According to r²SCAN+rVV10, a surface O atom (bonded to 2 Hf, and to Si of the adsorbate; 0.1 Å above the adsorbate-free surface's top heavy atom) beside the adsorbed product of the step SiMe3(NMe2) → SiMe3* + NMe2* on bare monoclinic HfO2(-111) (coverage 0.76 per nm²) (remark: the product may have lower forms) has a smallest bonded O–Hf distance of 2.17 Å, a longest O–Hf bond length of 2.20 Å and a substrate–adsorbate bond distance d(O–Si) of 1.66 Å.